- CdF2(111), reaction Cd* + CO(g) → Cd(CO)* at a top Cd atom (originally bonded to 7 F), 1.50 nm² cell: r2SCAN+rVV10 (remark: not checked against measurements) reaction energy of ligand uptake -0.40 eV
- amorphous indium-zinc oxide (5:1 In:Zn), In atom (bonded to 5 O; 1.98 Å from the defect) at an O vacancy holding one H (charge +1; as H on metal; the missing O was bonded to 3 In; nearest metals In at 1.9 Å, In at 2.0 Å, In at 2.1 Å, Zn at 3.5 Å and In at 3.5 Å): HSE06 on r2SCAN geometries (remark: such values missed their lab check, which had only other elements; a learned potential made the glass; the sign means little, as η is near 1) C_Q (e²qQ/h) of ¹¹⁵In -340 MHz
- polar orthorhombic (Pca21) Hf0.5Zr0.5O2 with Y on 12.5% of the cation sites and compensating vacancies on 3.12% of the O sites, (111) film at 0% biaxial strain, one quasi-random Hf14Zr14Y4O62 cell, lowest unconstrained path found for polarization reversal in 32 formula units: HSE06 on r2SCAN+rVV10 geometries computed VBM–CBM gap (at the transition state) 5.00 eV
- zinc-blende AlAs (F-43m), Cr on Al's site, charge -1, 4 unpaired electrons, no free-carrier scattering, 1e20 defects/cm³: HSE06 (partly with r2SCAN force constants) + T-matrix and Boltzmann transport (remark: the same calculation in r2SCAN missed its lab check on dopants that give free carriers; the defect's scattering is probably a little low; leaves out scattering by the defect's spin or reorientation; from a small supercell, whose images affect the defect strongly; the force constants are rough) κL (300 K, defect IFC perturbation only) 23.6 W/(m K)
- H transfer from adsorbed SiHCl to the Si/Ti-terminated C54-TiSi2(131) surface (unit cell with a < b < c) to give SiCl* and H*: harmonic transition-state theory on RPBE//rev-vdW-DF2 (remark: further bonds break past the saddle) decadic logarithm of the forward rate coefficient in s⁻¹ at 200 °C 9.2, decadic logarithm of the forward rate coefficient in s⁻¹ at 300 °C 9.9, decadic logarithm of the forward rate coefficient in s⁻¹ at 400 °C 10.4, log10(k_rev/s⁻¹) at 300 °C, per site at unit coverages 11.4
- dimerized Si0.5Ge0.5(100)-(2×1) with all dimer atoms singly capped by chlorine, etch step (*Ge)(*Si)GeCl2 + H(g) → (*Ge)GeHCl2 + *Si• (H• breaking the Ge-Si back bond, from the Ge side; once the site has reacted with 1 Cl2), at a site with one Ge that starts bonded to Cl at 2.18, Cl at 2.27, Si at 2.44 and Ge at 2.52 Å, whose 2.44 Å bond breaks, 1.22 nm² cell: HSE06-D3(BJ)//r2SCAN+rVV10 (remark: not checked against measurements; includes the strain of a crowded layer; one random arrangement of the alloy) adsorption energy of the pre-reaction complex (negative if exothermic) -0.02 eV, E_rxn (product minus isolated reactants) -1.39 eV, ΔE_rxn (separated reactants → product, best site found) -1.96 eV
- diamond-cubic Ge (Fd-3m), niobium substitutional (Nb_{Ge}), q = 0, S = 1/2, Nb displaced from the lattice site, akin to an interstitial–vacancy complex, defect density 1e20 cm⁻³: r2SCAN + T-matrix and Boltzmann transport (remark: this method missed its lab check; leaves out scattering by the defect's spin or reorientation; rough, as its electronic state depends on the k-points) lattice thermal conductivity at 300 K with defect scattering from the mass difference only 58.6 W/(m K), κL (300 K, defect IFC perturbation only) 27.3 W/(m K)
- sinoite (Si2N2O), interstitial carbon (C_{i}) diffusion, path: the lowest for long-range travel, charge 0: r²SCAN (remark: not checked against measurements) migration energy 3.49 eV
- CH adsorbed on Si-terminated NbSi2(10-12) with 3.9 × 10¹⁴ atoms/cm² of predeposited Si, lateral cell area: 1.53 nm²: RPBE//rev-vdW-DF2 (remark: the same calculation in rev-vdW-DF2 missed its lab check on clean surfaces; the surface itself rearranges; an adsorbed state may be short-lived; the search may have missed a lower arrangement of the layer) ΔEf [CH4(g)/H2(g) reference] 1.21 eV, change in adsorption energy relative to the clean surface (positive = weaker binding) 0.09 eV
- La-doped, O-deficient tetragonal Hf0.25Zr0.75O2 (P42/nmc) with La on 12.5% of cation sites and compensating vacancies on 3.12% of O sites, σ = 0, single SQS configuration, Zr21Hf7La4O62: r²SCAN (remark: not checked against measurements; the tetragonal cell is distorted, and is tetragonal only on average) pseudocubic short-axis length 5.178 Å, median of the three pseudocubic lattice parameters 5.194 Å, length of the longest pseudocubic cell edge 5.197 Å
- wurtzite GaN (P63mc), S on N's site next to a vacancy of Ga, charge 0, spin 1, about C1 symmetry, nucleus: Ga with 4 N at 1.92 to 1.95 Å, 1.93 Å from the atom with the most spin: r2SCAN on HSE06 geometries (remark: the isotropic part lacks core polarization; in a test radical the isotropic part was over 25% off the all-electron value) isotropic hyperfine parameter a(⁶⁹Ga) -52.6 MHz, b(⁶⁹Ga) (axial hf term, A∥ = a + 2b) 0.56 MHz
- interstitial oxygen near the Si2N2O/Si(001) heterointerface, d = 0.6 Å into Si, interface 2, q = 0: bonded to 2 Si, q = -2: bonded to 2 Si, EF at VBM of Si, referenced to O2 molecules: HSE06 (remark: one site in one model; the defect moves or rebonds away from this site; not checked against measurements) ΔEf, charge state 0 -3.77 eV, ΔEf, charge state -1 0.40 eV
- monoclinic ZrO2, pair made of substitutional nitrogen on the oxygen site and substitutional aluminum on the zirconium site (N_{O}–Al_{Zr}), charge +3, spin 1/2, on the O site with 3 Zr at a mean 2.09 Å, about C1 symmetry, nucleus: Zr with 7 O at 2.03 to 2.40 Å, 3.38 Å from the atom with the most spin: r2SCAN on HSE06 geometries (remark: the isotropic part lacks core polarization; in a test radical the isotropic part was over 25% off the all-electron value) b(⁹¹Zr) (axial hf coupling, A∥ = a + 2b) -1.10 MHz
- amorphous oxide with a metal composition of In:Ga:Zn = 3:1:1, In atom (bonded to 4 O; to 5 O without the defect; 3.67 Å from the defect) at interstitial H (charge +1; as a hydroxyl; nearest metals Ga at 2.4 Å, Zn at 2.4 Å, Zn at 2.7 Å, In at 3.0 Å and In at 3.2 Å): LAK on r2SCAN geometries (remark: such values missed their lab check, which had only other elements; a learned potential made the glass) C_Q (e²qQ/h) of ¹¹⁵In 375 MHz
- (001)-cut slab of alpha-PbO2-type GeO2 (Pbcn) with 6 cationic layers and vacuum on both sides, planes indexed in a 4.3 × 5.3 × 4.8 Å lattice, (2×1) surface mesh, loading of 2 H2O/46 Å² on each face: r2SCAN+rVV10 (remark: not checked against measurements; sensitive to the arrangement of H) absolute value of the vacuum-level discontinuity across the film 0.00 eV, ionisation energy change ΔIE from the bare film (bulk band-edge reference, two-face average) -1.46 eV
- O interstitial near the amorphous Al2O3/bixbyite In2O3(001) interface, 0.4 Å into the amorphous Al2O3 from interface 2, bonded to 2 Al + 1 In at charge +2, bonded to 4 Al at charge -2, Fermi level at the VBM of bixbyite In2O3, against O2 molecules: HSE06 (remark: one site in one model; its depth differs with its charge; not checked against measurements) ΔEf, charge state -2 6.14 eV
- the aqueous cleavage of the Si-O bond of Si(OH)2-O in the ring Si(OH)2O(SiH2O) (a cluster model of strained SiO2) by H3PO4, 3 further explicit waters, etchant at 1 mol/L, associative path: PBE0-D3(BJ)/SMD//B3LYP-D4 (remark: this method missed its lab check) overall free-energy barrier ΔG‡ (25 °C, largest climb from the reactants or any earlier minimum) 21.1 kJ/mol, log10 of the Eyring rate constant per bond (s⁻¹) at 25 °C and 1 M etchant 9.1
- β-Si3N4(0001) with 6.0 NH2 and 6.0 NH per nm², band of the symmetric N-H stretch of weakly hydrogen-bonded NH2 bonded to Si (2 modes per cell) at the reacting site after the step N-H* + Mo(NtBu)2(NMe2)2 → N-Mo(NtBu)2(NMe2)* + HNMe2, 1.5 nm² cell: PBEsol (remark: the product may have lower forms) average bond length for the stretching mode 1.024 Å
- breaking of the Mo-O bond in a cluster model of MoO3, MoO2(OH)-OMoO2OH, on reaction with F⁻ in the aqueous phase, 6 additional explicit waters, etchant concentration 1 mol/L, via initial coordination of the entering group to the metal: ωB97M-V/C-PCM//B3LYP-D4 (remark: this method missed its lab check; the change with temperature is unreliable; rough, as its top isn't a saddle; the metal has fewer neighbors than in many solids, so may react far more easily than its film; the metal may hold too few waters; ωB97M-V's barriers on metals are below measured ones; forms with a further bridge, which can be much lower, were left out) log10 of the Eyring rate constant per bond (s⁻¹) at 80 °C and 1 M etchant 4.2
- Mg/Nb co-doped tetragonal HfO2 (P42/nmc) with 6.25% Mg and 12.5% Nb on the cation sites, σ = 0, single SQS configuration, Hf26Nb4Mg2O64: LDA (remark: not checked against measurements; the tetragonal cell is distorted, and is tetragonal only on average) pseudocubic short-axis length 4.986 Å, median of the three pseudocubic lattice parameters 5.003 Å, length of the longest pseudocubic cell edge 5.107 Å
- bixbyite In2O3 (Ia-3), Ga on In's site, in its lowest form at each charge: r²SCAN (remark: not checked against measurements) relaxation volume in charge state 0 -8.5 Å^3, rate of change of formation energy with (001) in-plane biaxial tensile strain at charge 0 90 meV/%, rate of change of the formation energy with uniaxial-stress tensile strain along [110], q = 0, lowest value over orientations 22 meV/%, strain sensitivity of the defect formation energy under [110] uniaxial tensile stress, signed maximum over orientations (q = 0) 39 meV/%
- amorphous oxide with a metal composition of In:Ga:Zn = 1:4:1, O atom (neighbours Ga at 1.86 Å (which has 4 O), In at 2.05 Å (5 O), In at 2.16 Å (5 O)), defect-free quenched configuration #7, spectral broadening 1 eV, measured ZnO peak used as the energy calibration standard: r2SCAN with half a core hole (remark: not checked against measurements; a learned potential made the glass) O K-edge XAS peak cross-section (1st of 4 peaks) 0.72 Mb, maximum cross-section σ_max of O K-edge absorption peak 2 of 4 1.06 Mb, σ_peak (O K-edge XAS, peak 3 of 4) 1.09 Mb, O K-edge NEXAFS peak height (absolute cross section, 4th of 4 peaks) 0.54 Mb
- ZrSiO4 (I41/amd), La on Zr's site next to interstitial H, charge +2, spin 1, about C1 symmetry, nucleus: Zr with 8 O at 2.05 to 2.31 Å, 8.31 Å from the atom with the most spin: DD-PBE0 on HSE06 geometries (remark: the defect's images may have set the spin's place) ⁹¹Zr quadrupole coupling constant CQ -27.1 MHz, Voronoi spin population of the atom -0.014 electrons
- hydroxylated hexagonal La2O3(0001), with 10.0 OH per nm², N atom (in C6H16N2Zr; bonded to 2 C and Zr; accepting an H bond from O; one of 2 alike) of the adsorbed product of the step O-H* + O-Zr(NEtMe)3* → (O)2Zr(NEtMe)2* + HNEtMe (earlier: Zr(NEtMe)4 binds at O-H and loses NEtMe as HNEtMe), coverage 0.83 per nm²: r2SCAN on r2SCAN+rVV10 geometries (remark: one of several forms of this termination; the surface is metastable, as it has a lower form; the product may have lower forms; a little less sure, as it converged slowly) Bader charge on N in the core-hole state, including the charge of the hole -1.21 e, gain in QTAIM electron population of the adsorbate due to the core hole (exaggerates the charge transfer) 0.20
- ZnTe (F-43m), in tension along [111], other stresses relaxed: r²SCAN strain energy at 13.5% tensile strain 111.4 meV/atom, strain energy at 15% tensile strain 131.3 meV/atom, strain energy at 17.5% tensile strain 161.3 meV/atom
- hydroxylated (101) face of α-cristobalite SiO2 with 4.9 OH nm⁻² present as single silanols, band of the Si-O stretch of OH bonded to Si (one mode per cell) at the reacting site after the step O-H* + Ir(EtCp)(cod) → O-Ir(cod)* + EtCpH (cod = 1,5-cyclooctadiene), A_cell = 1.6 nm²: PBEsol (remark: not checked against measurements; another conformer than in r2SCAN+rVV10; the product may have lower forms) absolute IR intensity A per cell (E-field perpendicular to the surface) 30 km/mol
- threefold-coordinated Si with two O and one Si neighbours and an unpaired dangling bond, near the SiO2/Si(111) interface, 1.4 Å into the amorphous SiO2 from interface 1, total charge 0, reaction: Si-H + HF → Si-F + H2: HSE06 (remark: one path at one site in one model; an end point may not be fully relaxed; the products have a lower arrangement; not checked against measurements) energy of the transition state relative to the final state 1.93 eV, reaction energy -0.86 eV
- C migration in bulk Rh: rev-vdW-DF2 (remark: the same calculation in r2SCAN missed its lab check) C interstitial migration energy barrier 1.65 eV
- reaction HCl* → Cl* + H* on Si-terminated MnP-type RhSi(011) (axes b < a < c) precovered with 15.2 F per nm², lateral cell area: 1.58 nm²: rev-vdW-DF2 (remark: this method missed its lab check on clean surfaces' barriers; the surface itself rearranges; the layer rearranges into a lower form than its reference; an adsorbed state may be short-lived; the layer has a lower arrangement that the search missed; may include a further rebuilding of the surface; the layer is metastable; only an estimate, as no saddle converged; a reactant or product has no intact minimum) Ea of the reverse step, with the products adsorbed apart as the reference 0.74 eV
- o-Hf0.5Zr0.5O2(100) on a-SiO2, Si atom (bonded to 4 O at 1.58 to 1.69 Å; 6.6 Å from the defect's centre; 0.9 Å into the amorphous SiO2 from the interface) at an O vacancy with added H (charge +3; 1.4 Å into the amorphous SiO2 from the interface) in a stack: HSE06 ΔSCF (remark: atoms' shifts narrowly missed their lab check; one small model of the interface; the alloy is an ordered stand-in; includes a wider rearrangement of the stack; atoms move off their sites; the passivant doesn't stay bonded at the defect; the frozen core made Si's shifts 12% too large in test molecules) EB(Si 2p, with defect) − EB(Si 2p, same atom without defect) 0.79 eV
- gas-phase dissociation Te(NEt2)(OH) → Te(NEt2) + OH: r2SCAN-D4//ωB97X-D3(BJ) (remark: not checked against measurements) ΔE_diss(0 K) 2.59 eV
- B-Nb2O5, substitutional phosphorus on the oxygen site (P_{O}), 4e site, 2-fold Nb coordination, ⟨d⟩ = 1.93 Å: HSE06 (remark: a charge may not be stable; the host's gap is unsure; not checked against measurements) transition level (4+/-) below Ec 0.66 eV